Simulation summary

Crystal & Symmetry & System & experiment & Functional & Remark & Result \\
\hline
β-Si3N4 & P63/m & Ir on Si's site & - & r2SCAN & the spin is unsure & number of unpaired spins in charge state +2 1; number of unpaired spins in charge state +1 0.0; number of unpaired spins in charge state 0 1; number of unpaired spins in charge state -3 2; number of unpaired spins in charge state -4 1; number of unpaired spins in charge state -5 0.0 \\
wurtzite GaN with Ca on 8.33% of the cation sites and Zr on 8.33% of the cation sites & - & (0001) film at 0% biaxial strain, one quasi-random Ga40Ca4Zr4N48 cell, single domain & - & PBEsol & the same calculation in r2SCAN+rVV10 missed its lab check & clamped-film piezoelectric coefficient d$_{33}$,f along the film normal 4.01 pm/V \\
a single Cl adatom on Mo(110) & - & - & - & transition-state theory on r2SCAN+rVV10 & this method missed its lab check on barriers & site-to-site jump frequency per path along the easiest direction at 25 °C 6.9e+08 s⁻¹; site-to-site jump frequency per path along the easiest direction at 100 °C 3.9e+09 s⁻¹; site-to-site jump frequency per path along the easiest direction at 250 °C 2.8e+10 s⁻¹; site-to-site jump frequency per path along the easiest direction at 400 °C 8.4e+10 s⁻¹ \\
a 2-atom Mo cluster on monolayer MoS2 & - & lowest flat-lying form & - & r2SCAN+rVV10 & - & minimum Mo-Mo interatomic distance in the cluster 2.03 angstrom; shortest interatomic distance to S in the surface 2.54 angstrom; Σq_Bader over the cluster atoms 0.68 e; cluster-projected net spin moment, Hirshfeld scheme 0.2 μ_B; cluster adhesion energy referenced to the unrelaxed gas-phase cluster in its supported shape (positive means bound) 1.54 eV \\
reduced-density amorphous InGaZnO$_4$ (ρ = 5.53 g cm⁻³) & - & O atom (bonded to 2 In and 1 Ga; to 3 In and 1 Ga without the defect; 2.88 Å from the defect) at interstitial H (charge -1; as a hydroxyl; nearest metals Zn at 2.4 Å, Ga at 2.4 Å, Ga at 2.5 Å, Ga at 2.6 Å and In at 2.7 Å) & - & r2SCAN & such values missed their lab check; a learned potential made the glass; metals trap two of the electrons, and in HSE06 such forms are almost never as stable as charge +1; includes a lasting rearrangement of the glass & electric quadrupole coupling constant C_Q of the O-17 nucleus 4.24 MHz; η$_Q$ 0.18 \\
gas-phase reaction BH2N(C(CH3)(NCH3))(CH3) → CH3NC(CH3)NCH2 + BH3 & - & - & - & transition-state theory on ωB97M(2)//PBE0-D3(BJ) with Lindemann falloff & the same calculation in ωB97M-V missed its lab check on main-group rates; the saddle lies below the separated products & log10 of the upper-bound rate coefficient in s⁻¹ (300 °C, 100 Pa N$_2$ buffer gas) -6.1 \\
gas-phase reaction WF5(OMe) → WF5 + OMe & - & - & - & a collision-limit estimate on ωB97M-V//PBE0-D3(BJ) & not checked against measurements; unsure, as CCSD(T) disagrees & log10 of an upper bound on the high-pressure rate constant in s⁻¹ at 200 °C -20.0; log10 of an upper bound on the high-pressure rate constant in s⁻¹ at 300 °C -13.1; log10 of an upper bound on the high-pressure rate constant in s⁻¹ at 400 °C -8.3 \\
short-circuited Al/PbTiO$_3$/Al heterostructure (tetragonal P4mm film, all layers (001)-oriented) & - & 17 cation planes thick, ending in TiO2, fcc Al strained to fit the film, abrupt single-domain model & - & r2SCAN+rVV10 & not checked against measurements & through-thickness strain in the middle of the film relative to bulk strained to the same in-plane lattice -1.0 %; mean bulk cation–anion polar displacement along the out-of-plane direction 0.41 angstrom \\
grain-boundary Sc in fcc Ir, S11 (113)[1$\bar{1}$0] symmetric tilt boundary & - & substitutional at the most open Ir site, one solute per 0.86 nm² & - & r2SCAN & this method missed its lab check & ΔE$_{seg}$ (bulk Ir substitutional reference, negative = exothermic segregation) -0.28 eV \\
amorphous SiO2 with 4.1 OH per nm² & - & reaction O-[C4H12NSi]* + HfCp(NMe2)3 → O-Hf(C5H5)(NMe2)2* + [C4H12NSi]NMe2 (HfCp(NMe2)3 = (cyclopentadienyl)tris(dimethylamido)hafnium) at a full inhibitor layer of bis(dimethylamino)dimethylsilane (bound by SiMe2(NMe2)2 + H* → SiC4H12N* + C2H7N; 2.1 per nm²), less one molecule per cell,, 1.45 nm² cell & - & r2SCAN+rVV10 & not checked against measurements; one patch of a glass that a learned potential made; the reference layer relaxed to a lower form; the slab has a lower form & transition-state energy relative to the separated reactants 1.24 eV; activation energy E$_a$ referenced to the adsorbed state 2.11 eV; ΔE$_r$ for forming the adsorbed products from the non-interacting reactants -0.22 eV; ΔE$_r$ for non-interacting reactants going to non-interacting products -0.46 eV \\
SiCl$_2$N(CH$_3$)$_2$ dissociation into N(CH$_3$)$_2$ and SiCl$_2$ on the Ni-terminated (100) surface of δ-Ni$_2$Si (lattice axes b < a < c) & - & - & - & rev-vdW-DF2 & not checked against measurements & ΔE$_r$ (each adsorbed species calculated separately) 0.31 eV \\
[Pd(H$_2$O)$_4$]²⁺(aq) + NH$_2$OH(aq) ⇌ [Pd(NH$_2$OH)(H$_2$O)$_3$]²⁺(aq) + H$_2$O & - & ligand, in any protonation state: hydroxylamine & - & ωB97M-V/C-PCM//B3LYP-D4 with no outer waters & the same calculation in ωB97M-V/SMD missed its lab check & common logarithm of the equilibrium binding constant at 25 °C 12.5 \\
t-ZrO$_2$ (110) slab in vacuum (P42/nmc, 4 cation layers) & - & hkl for a 3.6 × 3.6 × 5.2 Å cell, adsorbate-free, in-plane cell optimized, symmetry enforced, areas quoted as cleaved & - & r2SCAN+rVV10 & not checked against measurements; keeps its phase only while its symmetry is held; the k-mesh can miss a band edge & mean ionization potential (IP) of the top and bottom surfaces 7.59 eV; E$_{ea}$ averaged over the two sides 4.08 eV; calculated E$_g$ (counting any surface states) 3.51 eV \\
second transition state in the aqueous cleavage of the Si-Cl bond of SiH(SiH3)2-Cl (a cluster model of silicon after a halogen's etch) by water & - & 3 further explicit waters, in pure water, associative path; at this point: Si-Cl breaks and H transfer & - & ωB97M-V/SMD//B3LYP-D4 & - & Wiberg bond order between the central Si and the leaving Cl 0.26; IAO partial charge of the central Si 0.56 e; leaving Cl atom charge (IAO) -0.68 e \\
an N dangling bond (backed by two Si) near the interface of Si3N4 on the polar faces of Al0.25Ga0.75N & - & 5.5 Å into the amorphous Si3N4 from interface 1, the metal face, (0001), of Al0.25Ga0.75N against Si3N4, total charge 0, reaction: N• + H2 → N-H + H & - & HISS & one path at one site in one model; an end point may not be fully relaxed; more than one step, with one saddle converged; not checked against measurements & forward activation energy 0.11 eV \\
reaction SiF(OSiH$_3$)$_3$ + NH$_3$ → SiF(NH$_2$)(OSiH$_3$)$_2$ + SiH$_3$(OH) in aqueous solution & - & undissociated species, c = 1 mol/L, pure H2O as implicit solvent only & - & r2SCAN-D4/SMD//B3LYP-D4 & checked against only a few measurements & Gibbs free energy change for the reaction at 25 °C 45.3 kJ mol⁻¹ \\
gaseous IrMe(CO)⁺ & - & cation of: carbonyl(methyl)iridium & - & ωB97M-V//ωB97X-D3(BJ) & - & ground-state spin multiplicity (2S + 1) 2 \\
aqueous [Ga(C$_2$H$_7$NO)(H$_2$O)$_4$]³⁺ ion & - & octahedral, singlet, ligand bound by 1 alcohol OH and 1 amine N, protonated at coordinated alcohol O; ligand, in any protonation state: ethanolamine & - & ωB97M-V/SMD//B3LYP-D4 with no outer waters & - & Wiberg bond order of the Ga–N(amine) bond 0.47; Wiberg bond order from Ga to the ligand's alcohol OH 0.38; lowest Ga–O(H2O) WBI 0.39; largest Ga–water Wiberg bond order 0.41 \\
Ru & P63/mmc & (3-1-20) surface, unreconstructed, terrace ending in a close pair of planes, vicinal to (10-10), second lowest-energy edge termination in PBEsol, whose least coordinated atom is Ru with 5 neighbours & Ru (hcp, P63/mmc): work function = 4.52 eV (photoelectric) & PBEsol & not checked against measurements & work function φ 4.40 eV \\
Hf + F⁺ dissociation channel of gas-phase HfF⁺ & - & - & - & ωB97M-V//ωB97X-D3(BJ) & not checked against measurements; spin-contaminated; an atom's spin-orbit lowering may be too small & D(0 K) 17.15 eV \\
amorphous phase of In-Ga-Zn-O with 5:1:3 cation stoichiometry & - & In atom (bonded to 6 O; 2.68 Å from the defect) at interstitial H (charge +1; as a hydroxyl; nearest metals In at 2.5 Å, In at 2.6 Å, In at 2.7 Å, In at 2.7 Å and In at 3.0 Å) & - & LAK on r2SCAN geometries & such values missed their lab check, which had only other elements; a learned potential made the glass & ¹¹⁵In quadrupolar coupling constant C_Q -86 MHz \\
amorphous phase of In-Ga-Zn-O with 2:1:1 cation stoichiometry & - & Zn atom (bonded to 4 O; 3.53 Å from the defect) at an O vacancy (charge 0; the missing O was bonded to 2 In, 1 Ga and 1 Zn; nearest metals Zn at 1.4 Å, In at 2.3 Å, In at 2.4 Å, Ga at 2.4 Å and Zn at 3.5 Å) & - & r2SCAN & not checked against measurements; a learned potential made the glass; it may ionize in a larger cell; with the core hole its sign may differ & initial-state contribution to the Zn 1s binding energy shift from the average over Zn atoms in the defect-free film -0.03 eV; change in the atom's initial-state Zn 1s binding energy on introducing the defect 0.15 eV \\
CH$_3$Cl adsorbate on the Al/Sc-terminated Al$_3$Sc(111) facet & - & - & - & optB88-vdW//rev-vdW-DF2 & the same calculation in rev-vdW-DF2 missed its lab check & binding energy to the surface (negative if bound) -0.64 eV; E$_{form}$ (ref. CH$_4$(g), HCl(g), H$_2$(g)) 0.19 eV \\
Au & Fm-3m & Zr migration by the vacancy mechanism, path: the lowest for long-range travel, on Au's site, paired with a vacancy of Au & - & r2SCAN & the same calculation in PBEsol missed its lab check & lowest eigenvalue of the saddle-point elastic dipole tensor relative to the orientation-averaged ground state (positive for lattice expansion) -0.7 eV; middle eigenvalue of ΔP = P$_{saddle}$ − ⟨P$_{ground}$ state⟩, with ⟨ ⟩ the average over orientations (positive for lattice expansion) 0.9 eV; ΔP$_{max}$, largest principal elastic dipole of the transition state after subtracting the orientation-averaged ground-state dipole (positive for dilatation of the crystal) 6.7 eV \\